Computed values

Li3FeF6 (Pna21) was studied in r2SCAN+U and HSE06, where its elastic constant C11 equals 85.4 GPa, its elastic constant C12 equals 40.8 GPa, its elastic constant C13 equals 33.9 GPa, its elastic constant C22 equals 110 GPa, its elastic constant C23 equals 44.4 GPa and its elastic constant C33 equals 128 GPa.
Within r2SCAN+rVV10 and r2SCAN, rhombohedral BiAlCdTe (R3m) is found to have an elastic constant C11 of 73.3 GPa, an elastic constant C12 of 30.4 GPa, an elastic constant C13 of 26.9 GPa, an elastic constant C33 of 84.1 GPa, an elastic constant C44 of 16.7 GPa and an elastic constant C14 of -6.2 GPa.
Within r2SCAN, orthorhombic VMg2LaN4 (Pmn2_1) is found to have an elastic constant C44 of 40.0 GPa, an elastic constant C55 of 60.4 GPa and an elastic constant C66 of 56.0 GPa.
Within r2SCAN, monoclinic KH4C2PO6 (P2_1) is found to have an elastic constant C44 of 13.8 GPa, an elastic constant C55 of 17.8 GPa, an elastic constant C66 of 11.8 GPa, an elastic constant C15 of 10.2 GPa, an elastic constant C25 of -3.2 GPa and an elastic constant C35 of 7.6 GPa.